DFT results

Within r²SCAN shifted to the HSE06 gap, LaY$_3$O$_6$ in #5 is found to have a long-wavelength refractive index of 1.91, an electronic dielectric constant of 3.64, a refractive index n (λ = 589 nm) of 1.94, a Δn(λ → ∞) of 0.005, a birefringence at 589 nm of 0.005 and an Abbe coefficient of 42.

CaHPO$_4$·2H$_2$O in #9 was studied in DFT-HSE06, where its theoretical direct band gap equals 7.44 eV and its theoretical band gap with SOC equals 7.41 eV.